TM run on Zr₆GeBi₂ [P6̄] (remark: doubtful: it includes the strain energy of another functional's geometry) finished: E_rel (reference: P6̄2m ordering, 50% unlike pairs) = 102.9 meV atom⁻¹
DFT-HSE06 run on Mg₆MnAs₂ [P6̄2c] (remark: not the ground state; doubtful: it includes the strain energy of another functional's geometry) finished: E_rel (reference: P6̄2m ordering, 50% unlike pairs) = 41.26 meV atom⁻¹
DFT-PBEsol run on Zr6GeSb2 [P-62c] (remark: doubtful: a label or description may not fit the structure that was computed) finished: E_rel (reference: P6̄2m ordering, 50% unlike pairs) = 78.21 meV atom⁻¹